- CH3C(CH2)N(ads) → CH3C(CH)N(ads) + H(ads) on the Mo(111) surface: RPBE//rev-vdW-DF2 activation barrier from the adsorbed reactant 0.31 eV
- gaseous GeCl(OH)⁻, doublet, anion of: chloro(hydroxo)germanium: ωB97X-D3(BJ) Hirshfeld charge on the Ge atom -0.24 e, Hirshfeld charge on the Cl atom -0.43 e, Hirshfeld charge on the hydroxo ligand -0.33 e, Hirshfeld spin population on the Ge atom 0.86, Hirshfeld spin population on the Cl atom 0.06, Hirshfeld spin population on the hydroxo ligand 0.08
- AlRu (space group Pm-3m), sheared along [-1-11] on (112), cell otherwise free to relax: DFT-r2SCAN (remark: not checked against measurements; approximate; only a few wavevectors were tested) true stress at the first instability (by a soft phonon) 17.1 GPa, engineering shear strain at the first instability 21.2 %
- SiH2I2 adsorbate on TiN(111) capped with a saturated NH layer in place of the next N layer, associative (non-dissociative) adsorption at 1.08 nm⁻²: r2SCAN+rVV10 (remark: an idealized termination; at best metastable, as a reacted form is lower in r2SCAN+rVV10) deformation energy of the surface 0.01 eV, deformation energy of the adsorbate 0.00 eV, interaction energy of the deformed adsorbate and surface -0.48 eV, nonlocal dispersion term of the adsorption energy -0.35 eV, zero-point energy change on adsorption 0.00 eV, highest harmonic wavenumber of the adsorbate 2252 cm-1
- α-cristobalite SiO2(101) slab with single (Q3) silanols at a coverage of 4.9 nm⁻², O atom (bonded to W) of intact adsorbed WOF4, coverage 0.61 × 10¹⁴ cm⁻²: HSE06 ΔSCF on r2SCAN+rVV10 geometries (remark: not checked against measurements) core-level O 1s binding-energy shift (relative to O bonded to W in gaseous WOF4) -1.42 eV
- CF4 on Si(100)-(2×1) where every dimer carries one OH on one atom and one H on the other, the OH always on the same side of the row, associative (non-dissociative) adsorption at 0.85 nm⁻²: ωB97M-V//r2SCAN+rVV10 (remark: not checked against measurements) adsorption energy (negative if bound) -0.23 eV
- single W adatom on free-standing monolayer h-BN with one B monovacancy under 4% biaxial tensile strain, as-landed position, N_sheet = 71 with PBC: r2SCAN+rVV10 highest filled level relative to the vacuum (on the atom's side) -3.99 eV, lowest empty level relative to the vacuum (on the atom's side) -1.94 eV
- low-density a-InGaZnO4 (ρ = 5.53 g/cm³), In atom (neighbours O at 2.06, 2.10 and 2.16 Å; nearest metal In at 3.28 Å; 2.38 Å from the defect) with the most spin in its sphere at an O vacancy (charge +1; the missing O was bonded to 3 In and 1 Ga; nearest metals Ga at 2.2 Å, In at 2.3 Å, In at 2.4 Å, In at 2.8 Å and In at 3.0 Å): DFT-r2SCAN (remark: not checked against measurements; a learned potential made the glass; this method's Ga and In couplings were 30 to 70% too small in two measured radicals; the isotropic part lacks core polarization; this form is never the stable one in HSE06) isotropic ¹¹⁵In hyperfine coupling 5171 MHz, principal ¹¹⁵In hyperfine value (smallest in size) 5068 MHz, principal ¹¹⁵In hyperfine value (middle in size) 5073 MHz, principal ¹¹⁵In hyperfine value (largest in size) 5371 MHz
- oxygen vacancy near the a-HfO2/a-InGaZnO4 interface, interface 1, depth 6.3 Å into a-InGaZnO4, CN(Ga) = 2, CN(In) = 1: DFT-HSE06 (remark: one site in one model; a metastable level; includes a wider rearrangement of the stack; not converged with the cell's size; this method missed its lab check) transition level above valence band of amorphous InGaZnO4 (+1/0) 1.60 eV, transition level below conduction band of amorphous InGaZnO4 (+1/0) 1.02 eV, transition level above valence band of amorphous HfO2 (+1/0) 1.37 eV, transition level below conduction band of amorphous HfO2 (+1/0) 4.19 eV
- Ga2O3 (amorphous), O atom (bonded to 3 Ga at 1.79 to 1.93 Å), defect-free quenched configuration #2: r2SCAN with semicore states (remark: such values missed their lab check; a learned potential made the glass) quadrupole coupling C_Q of ¹⁷O 4.41 MHz
- monoclinic O2Zr (space group P2_1/c), (V_Zr + F_O) complex, charge -3, on the O site with 3 Zr at 2.05 to 2.16 Å, atom: Zr with 6 O at 2.06 to 2.25 Å and 1 F at 2.18 Å, 2.2 Å from the defect: r2SCAN ΔSCF (remark: such values missed their lab check, which had only other elements) core-level Zr 3d binding-energy shift (relative to the perfect crystal) -0.34 eV, initial-state part of the Zr 3d shift (relative to the perfect crystal) -0.36 eV, final-state (screening) part of the Zr 3d shift (relative to the perfect crystal) 0.02 eV
- tetragonal (P42/nmc) Hf0.5Zr0.5O2 with Al on 12.5% of the cation sites, Ti on 6.25% of the cation sites and compensating vacancies on 3.12% of the O sites, stress-free, one quasi-random Hf13Zr13Al4Ti2O62 cell: DFT-HSE06 (remark: the same calculation in r2SCAN+rVV10 missed its lab check; the tetragonal cell is distorted, and is tetragonal only on average) mean static permittivity (at fixed strain) 28.8, lowest principal static permittivity (at fixed strain) 18.2, middle principal static permittivity (at fixed strain) 30.7, highest principal static permittivity (at fixed strain) 37.4
- amorphous TiO2 surface bearing 4.1 OH groups per nm², bis(ethylcyclopentadienyl)ruthenium adsorbed on a full inhibitor layer of bis(dimethylamino)dimethylsilane (bound by SiMe2(NMe2)2 + H* → SiC4H12N* + C2H7N; 2.0 per nm²), A = 1.46 nm² per cell: HSE06-D3(BJ)//r2SCAN+rVV10 (remark: not checked against measurements; one patch of a glass that a learned potential made) molecular adsorption energy (negative if bound) -0.89 eV
- decomposition of the HI adsorbate to H and I adatoms on mixed Al/Rh-terminated RhAl(110): rev-vdW-DF2 (remark: this method missed its lab check; the saddle is mainly another motion than the bond's breaking) activation barrier from the adsorbed reactant 0.01 eV, energy of the transition state relative to the gas-phase reactant -0.64 eV
- bare W(110) slab, MoCl5 adsorbed on a full inhibitor layer of 3-hexyne (bound by hexyne → C6H9* + ½ H2; 3.4 per nm²), less one molecule per cell,, A = 1.48 nm² per cell: transition-state theory on optB88-vdW//r2SCAN+rVV10 (remark: not checked against measurements; with estimated vibrations) Arrhenius activation energy of molecular desorption (400 °C) 4.13 eV, log10 of the rate constant of molecular desorption in s⁻¹ (250 °C) -21.1, log10 of the rate constant of molecular desorption in s⁻¹ (400 °C) -12.2, log10 of the rate constant of molecular desorption in s⁻¹ (550 °C) -6.6
- a free-standing (101) film of 6 cation layers cut from tetragonal (P42/nmc) ZrO2, indexed on a 3.6 × 3.6 × 5.2 Å cell, bare, doped with 1 Ti for Zr per 45 Å² cell, dopants in the outermost cation layer: LDA on r2SCAN+rVV10 geometries (remark: the same calculation in r2SCAN+rVV10 missed its lab check) segregation energy from the film's middle (negative if favorable) 0.107 eV per Ti
- amorphous Al2O3 surface bearing 7.2 OH groups per nm², reaction O-H* + MoO2Cl2 → O-MoO2Cl* + HCl at a full inhibitor layer of pyridine (bound by pyridine → pyridine*; 0.9 per nm²), surface cell area 1.11 nm², p = 10 Pa: transition-state theory on HSE06-D3(BJ)//r2SCAN+rVV10 (remark: not checked against measurements; one patch of a glass that a learned potential made; the slab has a lower form; with estimated vibrations) log10 of the net rate per site in s⁻¹, ignoring competing reactions (250 °C) 4.2, log10 of the net rate per site in s⁻¹, ignoring competing reactions (400 °C) 4.2, log10 of the net rate per site in s⁻¹, ignoring competing reactions (550 °C) 4.1
- reaction Ti(N(CH3)2)2Cl* → Ti(N(CH3)2)Cl* + N(CH3)2* on Al-terminated Al3Ti(110): rev-vdW-DF2 Ti-N distance in the transition state (breaking bond) 3.06 Å, magnitude of the transition state's imaginary frequency (rigid slab) 56 cm-1, zero-point correction to the forward barrier -0.04 eV
- a-InGaZnO (In:Ga:Zn = 2:1:1), O atom (bonded to 3 In; 3.68 Å from the defect) at an O vacancy (charge +2; the missing O was bonded to 2 In and 1 Zn; nearest metals In at 2.2 Å, Zn at 2.4 Å, In at 2.4 Å, In at 3.1 Å and Zn at 3.2 Å): HSE06 on r2SCAN geometries (remark: such values missed their lab check; a learned potential made the glass) quadrupole coupling C_Q of ¹⁷O 5.93 MHz
- protonolysis reaction SiH3N(CH3)2(g) + HCl(g) → SiH2ClN(CH3)2(g) + H2(g): transition-state theory with Eckart tunneling on r2SCAN-D4//ωB97X-D3(BJ) (remark: the same calculation in ωB97M-V missed its lab check on rates) log10 of the rate constant in cm³ molecule⁻¹ s⁻¹ (100 °C, high-pressure limit) -26.6, log10 of the rate constant in cm³ molecule⁻¹ s⁻¹ (200 °C, high-pressure limit) -23.8, log10 of the rate constant in cm³ molecule⁻¹ s⁻¹ (300 °C, high-pressure limit) -22.0, log10 of the rate constant in cm³ molecule⁻¹ s⁻¹ (400 °C, high-pressure limit) -20.7
- SiCl3N(C(CH3)(NCH3))(CH3) adsorbed on Si-terminated MnP-type RhSi(011) (axes b < a < c): detailed balance with unit sticking on r2SCAN+rVV10//rev-vdW-DF2 (remark: the same calculation in rev-vdW-DF2 missed its lab check on binding energies; a lower, chelated state may have been missed) log10 of the desorption rate constant in s⁻¹ (200 °C) 3.9, log10 of the desorption rate constant in s⁻¹ (300 °C) 6.6, log10 of the desorption rate constant in s⁻¹ (400 °C) 8.5
- SiMe4 adsorbed on bare Ti(0001), coverage 0.84 per nm², intact: r2SCAN+rVV10 (remark: the slab's magnetism is unchecked; the slab's magnetism is probably much exaggerated) work function change on adsorption -0.53 eV, magnitude of the adsorbate's Hirshfeld spin moment 0.39 μB
- the gas-phase ligand exchange Ti(CH3)Cl3 + AlH3 → TiHCl3 + AlH2(CH3): transition-state theory with Eckart tunneling on ωB97M-V//ωB97X-D3(BJ) (remark: not checked against measurements; a lower saddle may exist; overstated, as the saddle lies below the reactants) log10 of the reaction probability per collision (100 °C, high-pressure limit) -5.0, log10 of the reaction probability per collision (200 °C, high-pressure limit) -4.9, log10 of the reaction probability per collision (300 °C, high-pressure limit) -4.8, log10 of the reaction probability per collision (400 °C, high-pressure limit) -4.7
- one Sb atom on free-standing graphene with a single C vacancy, where it lands, in a periodic sheet of 71 atoms: r2SCAN+rVV10 work function (on the atom's side) 4.26 eV
- bare MgO(100), surface O atom (bonded to 5 Mg, and to Si of the adsorbate; 0.1 Å above the adsorbate-free surface's top heavy atom) beside intact adsorbed trisilylamine, coverage 0.71 per nm²: r2SCAN on r2SCAN+rVV10 geometries (remark: at best metastable, as a reacted form is lower) Bader charge of O (ground state) -1.69 e, Bader charge of O (with the core hole, counting its charge) -0.98 e
- isolated system of one neutral cobalt atom and one neutral ruthenium atom, lowest electronic state found, head-on collision, vs. center-of-mass energy: scalar-relativistic Hartree-Fock (remark: not checked against measurements) distance of closest approach (at 3000 eV) 0.4255 Å
- interstitial H in a non-crystalline In-Ga-Zn mixed oxide (In:Ga:Zn = 2:3:1 by moles of metal), averaged over samples: HSE06 (relaxed in HSE06) (remark: a learned potential made the glass; not checked against measurements; the RPA puts such levels lower in energy) transition level below conduction band (+1/-1, between each charge's most stable site, counting only the hydride at -1) -0.77 eV
- gas-phase reaction e + CHClBr2 → CHBr2 + Cl⁺ + 2e: PBE0-D3(BJ)//ωB97X-D3(BJ) thermochemical threshold energy at 0 K 16.09 eV
- aqueous-phase [Ru(C3H4N2)(H2O)5]3+, octahedral, doublet, ligand bound by 1 ring N, protonated at ring N; ligand, in any protonation state: pyrazole: B3LYP-D4/C-PCM with 12 explicit outer waters mean bond length from Ru to the ligand's ring N 2.011 Å, mean bond length from Ru to water 2.069 Å, number of hydrogen bonds donated to the outer waters 10, number of hydrogen bonds accepted from the outer waters 0.00
- tetragonal (P42/nmc) HfO2 with Lu on 3.12% of the cation sites and Ta on 3.12% of the cation sites, stress-free, one quasi-random Hf30LuTaO64 cell: DFT (LDA) (remark: not checked against measurements) shortest edge of the pseudocubic cell 5.005 Å, middle edge of the pseudocubic cell 5.009 Å, longest edge of the pseudocubic cell 5.105 Å
- 3-layer H-MoTe2 with AbA BaB AbA stacking, sites labeled bottom to top, uppercase for anions and lowercase for cations: optB86b-vdW (remark: not checked against measurements) valence band maximum relative to the vacuum above -4.964 eV, conduction band minimum relative to the vacuum above -4.097 eV
- adsorbate-free monoclinic HfO2(-111) surface, ordered monolayer of the thiol C6H6S (R-SH → RS* + H*, R = phenyl, H* on a surface anion): rev-vdW-DF2 (remark: this kind of calculation missed its lab check; at one density or more, protons moved, so the layer isn't quite the equation's product) packing density with the lowest energy per molecule (out of 2.29 and 4.58) 2.29 molecules/nm²